Calculated properties

Task: estimate the transition-state theory on HSE06-D3(BJ)//r2SCAN+rVV10 with a CCSD(T) cluster correction result for the etch step (*O)2Si(OH)2 + H2O(g) + H2O(g) → (*O)Si(OH)3 + *OH + H2O(g) (H2O breaking the Si-O back bond, with a second H2O as the proton's relay) on α-quartz SiO2(0001) surface with 9.7 geminal OH groups per nm² (1.44 nm² cell) (remark: r2SCAN+rVV10 missed its lab check on barriers).
Answer: log10(k/s⁻¹) for barrier crossing from the adsorbed state at 25 °C -24.1, log10(k/s⁻¹) for barrier crossing from the adsorbed state at 250 °C -8.8 and log10(k/s⁻¹) for barrier crossing from the adsorbed state at 600 °C -0.6

Q: What does transition-state theory on HSE06-D3(BJ)//r2SCAN+rVV10 with a CCSD(T) cluster correction give for the etch step (*Si)(*SiH)2SiF + HF(g) + HF(g) → (*SiH)2SiF2 + *SiH + HF(g) (HF breaking the Si-Si back bond, with a second HF as the proton's relay) on (110)-oriented silicon in which every top surface atom carries one H atom (1.25 nm² cell) (remark: r2SCAN+rVV10 missed its lab check on barriers)?
A: The log10(k/s⁻¹) for barrier crossing from the adsorbed state at 25 °C is -21.6, the log10(k/s⁻¹) for barrier crossing from the adsorbed state at 250 °C is -6.9 and the log10(k/s⁻¹) for barrier crossing from the adsorbed state at 600 °C is 1.0.